First-principles data

## CaAgGa4 (Cmcm)
r²SCAN results
states at the Fermi level: 0.24 per eV per atom